Computed values

Calculations on the reaction BH3(g) → BH2* + H* (dissociative adsorption) at the two atoms of one dimer (bare Si and bare Si) on clean Si(001) 2×1 (periodic surface cell, 2.36 nm²) with r²SCAN+rVV10 (remark: not checked against measurements) yield a pre-reaction adsorption energy, negative when bound of -2.19 eV and an E_rxn (product vs. separated reactants) of -2.15 eV.
With HSE06-D3(BJ)//r²SCAN+rVV10, we obtain for the reaction Ta-O-H* + HfCl4 → Ta-O-HfCl3* + HCl (next cycle's ligand exchange; following O-H* + TaCl5 → O-TaCl4* + HCl and then O-TaCl4* + H2O → O-TaCl3(OH)* + HCl and then O-TaCl3(OH)* + H2O → O-TaCl2(OH)2* + HCl and then O-TaCl2(OH)2* + H2O → O-TaCl(OH)3* + HCl and then O-TaCl(OH)3* + H2O → O-Ta(OH)4* + HCl; the grafted Ta is bonded to one O and one OH of the surface) on α-cristobalite SiO2(101) terminated by 4.9 non-geminal single silanol groups per nm² (periodic surface cell, 1.63 nm²) (remark: not checked against measurements) a pre-reaction adsorption energy, negative when bound of -2.17 eV, a ΔE_rxn from the separated reactants to the separated products of -1.01 eV, a reaction energy at the most stable site found, from separated reactants to separated products of -1.13 eV, an energy of the adsorbed products relative to the separated reactants, before desorption of -1.24 eV and an energy cost of desorbing the gaseous product from the surface of 0.23 eV.
Calculations on the reaction Si3H8(g) → SiH(SiH3)2* + H* (dissociative adsorption) at the two atoms of one dimer (bare Ge and bare Ge) on otherwise H-covered Si(001)-2×1 (2.36 nm² cell) with HSE06-D3(BJ)//r²SCAN+rVV10 (remark: not checked against measurements) yield a pre-reaction adsorption energy, negative when bound of -0.74 eV and an E_rxn (product vs. separated reactants) of -2.34 eV.